## cubic cadmium sulfide [F-43m], +4.5% [001]/[110] shear strain
PBEsol results
energy relative to the unstrained cell: 4.105 meV/atom
shear stress: 1.185 GPa

## Ag2CdSiS4 [Pmn21], ε_biax = +1.6% in the (010) plane, all other strains zero
PET-OMAD-S+D3(BJ) (machine-learned potential) results
energy relative to the unstrained cell: 4.592 meV/atom
mean in-plane stress, positive in tension: 2.174 GPa

## MgCd4O5 [I-4], -2.25% uniaxial strain along [001], other dimensions held
PBEsol results
energy relative to the unstrained cell: 2.955 meV/atom
uniaxial stress, positive in tension: -2.791 GPa

## ordered Cd0.6Hg0.4S [R3m], -1% axial strain in the [0001] direction
PBEsol results
energy relative to the unstrained cell: 0.519 meV/atom
uniaxial stress, positive in tension: -0.663 GPa